DFT results

formula; symmetry; theory; result
Al4Ra; I4/mmm, tetragonal; r²SCAN, from the Fermi surface; average unscreened plasma frequency 3.62 eV
CdAgLiSiS4; I-4, tetragonal; r²SCAN+rVV10; mean atomic volume 21 Å3/atom
NaKB2Te2O10; Pna2_1, orthorhombic; DFT (r2SCAN); "shear modulus 87 GPa; Young's modulus 208 GPa"
Zn8B12O25; Cm, monoclinic; r²SCAN+rVV10; formation energy per atom -2.3 eV atom⁻¹